DFT results

* TiTaC2 in No. 160: PBE E_f -0.20 eV/atom
* RuCo4Cu in No. 12: PBE E_f 0.15 eV/atom
* ScTi3Al12 in No. 99: r²SCAN E_f -0.44 eV/atom
* PbGeSi2O8 in No. 5: MACE-MPA-0+D3(BJ) (machine-learned potential) E_f -2.10 eV/atom
* Ca2H3PO6 in No. 189: r2SCAN+D3(BJ)-ATM E_f -2.14 eV/atom
* Al2GeSiO7 in No. 8: PW91 (remark: doubtful: it includes the strain energy of another functional's geometry) E_f -2.52 eV/atom
* PbSiGeC in R3m: PBE E_f 0.58 eV/atom
* CdHg4Te5 in I-4m2: PBEsol E_f -0.14 eV/atom